First-principles data

Ga7N3As3Sb (space group No. 44), -1% uniaxial strain along [100]; r2SCAN; distance from arsenic to the furthest atom in its first coordination sphere 2.393 angstrom; average strain perpendicular to the loading direction 0.244 %
ordered Ta0.5Nb0.5As (space group No. 44); r2SCAN; distance from arsenic to the furthest atom in its first coordination sphere 2.625 angstrom
In2BSbAs2 (space group Imm2), +0.5% uniaxial strain along [100]; r2SCAN; distance from arsenic to the furthest atom in its first coordination sphere 2.606 angstrom; average strain perpendicular to the loading direction -0.123 %
Sc2CoAs (space group No. 38), +1.2% biaxial strain in the (010) plane; r2SCAN; distance from arsenic to the furthest atom in its first coordination sphere 2.869 angstrom; ε⊥ (normal to the (010) plane) -1.291 %
HgInAs (space group C2/m), +1.2% uniaxial strain along [001]; PBEsol; distance from arsenic to the furthest atom in its first coordination sphere 3.250 angstrom; average strain perpendicular to the loading direction -0.411 %
Ga4Al2P3As3 (space group No. 6), +2.4% uniaxial strain along [100]; r2SCAN; distance from arsenic to the furthest atom in its first coordination sphere 2.475 angstrom; average strain perpendicular to the loading direction -0.528 %
As2S3 (space group P-1), +1% biaxial strain in the (001) plane; HSE06+D3; distance from arsenic to the furthest atom in its first coordination sphere 2.267 angstrom; ε⊥ (normal to the (001) plane) -0.356 %
ordered In0.8Al0.1Ga0.1As (space group No. 8), +2% uniaxial strain along [010]; r2SCAN; distance from arsenic to the furthest atom in its first coordination sphere 2.664 angstrom; average strain perpendicular to the loading direction -0.540 %
ordered In0.75Ga0.25As0.5Sb0.5 (space group No. 25), -0.5% uniaxial strain along [010]; r2SCAN; distance from arsenic to the furthest atom in its first coordination sphere 2.667 angstrom; average strain perpendicular to the loading direction 0.129 %
B6As5Sb (space group Pm), -3% biaxial strain in the (100) plane; HSE06; distance from arsenic to the furthest atom in its first coordination sphere 2.107 angstrom; ε⊥ (normal to the (100) plane) 1.026 %
AsS (arsenic monosulfide) (space group No. 15), at 1.5 GPa; rev-vdW-DF2; distance from arsenic to the furthest atom in its first coordination sphere 2.283 angstrom; volume change -8.120 %
Al8N2P4SbAs (space group No. 42), +4.5% uniaxial strain along [001]; r2SCAN; distance from arsenic to the furthest atom in its first coordination sphere 2.435 angstrom; average strain perpendicular to the loading direction -1.342 %
AlAsSSe3 (space group No. 1), +0.8% uniaxial strain along [010]; HSE06; distance from arsenic to the furthest atom in its first coordination sphere 2.332 angstrom; average strain perpendicular to the loading direction -0.151 %
ordered NbAs0.5P0.5 (space group No. 8), +3% uniaxial strain along [001]; r2SCAN; distance from arsenic to the furthest atom in its first coordination sphere 2.643 angstrom; average strain perpendicular to the loading direction -0.953 %
Cs4Au2AsP (space group Amm2); HSE06; distance from arsenic to the furthest atom in its first coordination sphere 2.512 angstrom
Ga3Al2AsNP3 (space group No. 20), +1.5% biaxial strain in the (001) plane; r2SCAN; distance from arsenic to the furthest atom in its first coordination sphere 2.474 angstrom; ε⊥ (normal to the (001) plane) -1.420 %
ordered RuAs1.5P0.5 (space group No. 6), +1.2% biaxial strain in the (001) plane; HSE06; distance from arsenic to the furthest atom in its first coordination sphere 2.519 angstrom; ε⊥ (normal to the (001) plane) -0.429 %
C4H6As10 (space group P21/c), at 1 GPa; r²SCAN+D3(BJ); distance from arsenic to the furthest atom in its first coordination sphere 1.923 angstrom; volume change -7.627 %
La4AsPTe2 (space group No. 25), -2% biaxial strain in the (001) plane; r2SCAN; distance from arsenic to the furthest atom in its first coordination sphere 3.103 angstrom; ε⊥ (normal to the (001) plane) 1.599 %
C8H18As2O4 (space group No. 12), at 2 GPa; HSE06+D3; distance from arsenic to the furthest atom in its first coordination sphere 1.508 angstrom; volume change -12.83 %
ordered In0.5Ga0.5B2As3 (space group No. 8), -3% uniaxial strain along [001]; HSE06; distance from arsenic to the furthest atom in its first coordination sphere 2.160 angstrom; average strain perpendicular to the loading direction 0.647 %
Ga3AlN2As2 (space group Pm), -1% biaxial strain in the (001) plane; r2SCAN; distance from arsenic to the furthest atom in its first coordination sphere 2.449 angstrom; ε⊥ (normal to the (001) plane) 0.563 %
GaAlPAs (space group Pmm2); PBEsol; distance from arsenic to the furthest atom in its first coordination sphere 2.438 angstrom
BaSbAs2 (space group No. 12), at 1 GPa; r2SCAN; distance from arsenic to the furthest atom in its first coordination sphere 2.641 angstrom; volume change -2.627 %
B4BiAsSb2 (space group No. 38), -1.6% biaxial strain in the (001) plane; HSE06; distance from arsenic to the furthest atom in its first coordination sphere 2.175 angstrom; ε⊥ (normal to the (001) plane) 0.925 %
CuAg5As2S8 (space group C2), at 1.5 GPa; HSE06; distance from arsenic to the furthest atom in its first coordination sphere 2.204 angstrom; volume change -2.551 %
ZrNiAs (space group Cmcm), -0.8% biaxial strain in the (001) plane; r²SCAN+D3(BJ); distance from arsenic to the furthest atom in its first coordination sphere 2.212 angstrom; ε⊥ (normal to the (001) plane) 1.151 %
ordered In0.8Ga0.2As0.6Sb0.4 (space group No. 44), +2.25% biaxial strain in the (010) plane; r2SCAN; distance from arsenic to the furthest atom in its first coordination sphere 2.915 angstrom; ε⊥ (normal to the (010) plane) -1.276 %
InAuAs2 (space group No. 12), +1.6% biaxial strain in the (001) plane; r2SCAN; distance from arsenic to the furthest atom in its first coordination sphere 2.561 angstrom; ε⊥ (normal to the (001) plane) -1.695 %
Ga2AlAs3 (space group No. 36); HSE06; distance from arsenic to the furthest atom in its first coordination sphere 2.467 angstrom
As4Te5 (space group No. 11), at 0.5 GPa; HSE06+D3; distance from arsenic to the furthest atom in its first coordination sphere 2.633 angstrom; volume change -3.885 %
WAs (space group Cmcm), +1.5% biaxial strain in the (001) plane; r2SCAN; distance from arsenic to the furthest atom in its first coordination sphere 2.922 angstrom; ε⊥ (normal to the (001) plane) -1.568 %